DFT results

According to r²SCAN, interstitial F at the Al3Sc(111)/N-terminated TiN(111) coincidence interface (most stable site, solute coverage 1 atom per 0.87 nm², 1:4 coincidence cell, 0° rotation, TiN strained -3.4% and -3.4%) (remark: an idealized interface, with no sites tried inside the TiN) has a nearest Al neighbor distance of the F solute of 1.92 angstrom, a nearest Sc neighbor distance of the F solute of 2.04 angstrom, a nearest N neighbor distance of the F solute of 2.47 angstrom, a Bader charge of the F solute of -1.04 e and a Voronoi cell volume of the F solute of 10.8 Å³.

According to r²SCAN, interstitial F at the metastable form of the coincidence interface of Al3Sc(111) with N-terminated wurtzite AlN(000-1) (most stable site, solute coverage 1 atom per 1.16 nm², 4:13 coincidence cell, 13.9° rotation, AlN strained 3.2% and 3.2%) (remark: an idealized interface, with no sites tried inside the AlN; the clean interface may be only metastable) has a nearest Al neighbor distance of the F solute of 2.09 angstrom, a nearest Sc neighbor distance of the F solute of 2.11 angstrom, a nearest N neighbor distance of the F solute of 2.52 angstrom, an atomic magnetic moment of the F solute, Hirshfeld partitioning of 0.00 Bohr magnetons and a Voronoi cell volume of the F solute of 13.4 Å³.